Computed values

a-In–Ga–Zn–O with cation ratio In:Ga:Zn = 2:3:1, Ga atom (bonded to 4 O; 2.62 Å from the defect) at interstitial H (charge +1; as a hydroxyl; nearest metals Ga at 2.5 Å, Ga at 2.6 Å, Ga at 2.6 Å, Zn at 2.7 Å and In at 2.8 Å) | LAK on r2SCAN geometries (remark: such values missed their lab check; a learned potential made the glass) | C_Q (e²qQ/h) of ⁷¹Ga -13.7 MHz
α-cristobalite SiO2(101) with an F coverage of 4.9 nm⁻², ligand transfer F* + HfCl4 → Cl* + HfFCl3, which hands Cl to a top Si atom (originally bonded to 3 O and 1 F), in-plane supercell area: 1.63 nm2 | ωB97M-V//r2SCAN+rVV10 (remark: not checked against measurements) | E_ads before reaction (negative = bound) -0.47 eV | energy of the separated products relative to the separated reactants 0.31 eV | reaction energy before product desorption, relative to the separated reactants -0.20 eV | ΔE_des of the gaseous product 0.51 eV
rhombohedral AlLaO3, fluorine substitutional on oxygen complexed with a lanthanum-site vacancy (FO–VLa), lowest formation energy configuration for each q | HSE06 (remark: rough, as the host's stress is far from linear; the supercell may bias an open shell's anisotropy; not checked against measurements) | change in defect formation energy at -1.5% volumetric strain under hydrostatic deformation, charge state -1, Fermi level at the VBM -11 meV | change in defect formation energy at +1.5% volumetric strain under hydrostatic deformation, charge state -1, Fermi level at the VBM 3 meV | strain-induced shift in formation energy under +2% in-plane biaxial strain on (001), q = -1, EF = E_VBM -73 meV | change in defect formation energy at -1% strain under uniaxial stress along [100] for charge state -1, most favorable orientation, Fermi level at the VBM -95 meV
α-AlF3(01-12) at its fivefold-coordinated site, reaction Al(dmae)2* + F* → Al vacancy + AlF(dmae)2(g) (dmae = 2-dimethylaminoethoxide) at a top Al atom (originally bonded to 5 F), in-plane supercell area: 1.92 nm2 | RPBE//r2SCAN+rVV10 (remark: not checked against measurements; a state may be metastable) | energy cost of releasing the etch product from the surface into the gas phase 1.37 eV
alpha-GaN, cadmium substitutional on gallium complexed with a zinc substitutional on gallium (CdGa–ZnGa), N↑ − N↓ equivalent to 1 μB at q = -1 and 0 μB at q = -2, higher-lying local minimum at q = -2 | HISS (remark: the pair isn't bound at some charges; this method missed its lab check) | (2−/−) double acceptor level above the valence band 1.58 eV | (2−/−) double acceptor level below the conduction band 2.48 eV
EtSH adsorbed on bare amorphous HfO2, undissociated, 0.84 molecules/nm² | ωB97M-V//r2SCAN+rVV10 (remark: not checked against measurements; one small patch, and a learned potential made the glass; at best metastable, as a reacted form is lower in r2SCAN+rVV10) | adsorption energy, defined as E(adsorbate/surface) − E(surface) − E(free adsorbate) -1.50 eV
low-density amorphous InGaZnO4 (5.53 g/cm³), O atom (bonded to 3 In and 1 Zn; 3.99 Å from the defect) at an O vacancy with one H 4.3 Å away (charge +1; as H on metal; the missing O was bonded to 3 Ga and 1 Zn; the metals nearest to the vacant site are Ga at 2.1 Å, Zn at 2.2 Å, Ga at 2.4 Å, Ga at 2.5 Å and Ga at 3.1 Å) | r²SCAN (remark: not checked against measurements; a learned potential made the glass; the structure isn't a minimum in HSE06; without the cell's charged background, about 0.2 eV higher per unit of positive charge; with the core hole its sign may differ) | O 1s binding energy shift in the initial-state approximation, relative to the O mean in the pristine film 0.06 eV | ΔEB(O 1s, initial state) with respect to the same site in the defect-free cell -0.03 eV
hexagonal La2O3 (space group No. 164), silicon substitutional on lanthanum complexed with hydrogen at an interstitial site (Si_La–H_i), charge +2, C1 but nearly Cs symmetry, local vibrational mode: the 7th highest of 7, a bend or wag of H across its bond to O | r²SCAN (remark: may depend on the cell's size and k-points) | mode kinetic energy fraction on the defect H 0.85 | fractional contribution to the mode's kinetic energy from the larger contributor of 2 oxygen atoms 1.65 Å from the defect's silicon 0.04 | mode kinetic energy fraction on O at 1.65 Å from the defect Si atom (lower value of 2 such neighbors) 0.04 | modal KE fraction (O neighbour, 0.97 Å from defect H) 0.03 | tilt of the defect H atom's oscillation direction away from the c-axis 87 degrees
beta-Ga2O3 (space group C2/m), Hf on Ga's site next to Zn on Ga's site, charge +1, spin 1/2, on the Ga site with 4 O at a mean 1.84 Å and the Ga site with 6 O at a mean 2.00 Å, about C1 symmetry, nucleus: O with 2 Ga at 1.90 to 2.02 Å and 1 Zn at 1.98 Å, with the most spin | DD-PBE0 on HSE06 geometries | ¹⁷O isotropic hyperfine coupling constant -74.3 MHz | anisotropic ¹⁷O hyperfine coupling constant b (A∥ = a + 2b) -110 MHz | ¹⁷O NQCC -9.54 MHz | Voronoi spin population of the atom 0.704 electrons
dissociation of adsorbed CH3OH into adsorbed CH3O and H on Rh(211) at an EtCp precoverage of 1.7 nm⁻², periodic surface cell of 1.78 square nanometres | harmonic transition-state theory on optB88-vdW//rev-vdW-DF2 (remark: the same calculation in rev-vdW-DF2 missed its lab check on clean surfaces' barriers) | log10(kf/s⁻¹) at 200 °C 8.1 | log10(kf/s⁻¹) at 300 °C 8.9 | log10(kf/s⁻¹) at 400 °C 9.5 | log10 of the reverse reaction rate per site in s⁻¹ at unit coverages and 300 °C 4.4
GaInAs2, As PKA, CuAu-ordered zinc blende, struck atom bonded to 2 Ga and 2 In, 144-atom supercell at 0 K, kick about 3° off [1-1-1] and 66° off the nearest bond, aimed 2.3 Å wide of the As atom 3.7 Å ahead, single trajectory following a 10.9 eV recoil | r2SCAN molecular dynamics | PKA kinetic energy at t = 61.61 fs 3.61 eV | PKA kinetic energy at t = 94.03 fs 1.36 eV | PKA kinetic energy at t = 135.67 fs 0.53 eV | PKA kinetic energy at t = 203.17 fs 0.24 eV | PKA kinetic energy at t = 300.67 fs 0.24 eV | PKA kinetic energy at t = 450.67 fs 0.07 eV
trigonal YOF, nitrogen substitutional on oxygen (NO) | HSE06 (remark: this charge state isn't settled) | shortest N–Y bond length, q = 0 2.30 Å | N dopant offset from the lattice site at q = 0 0.04 Å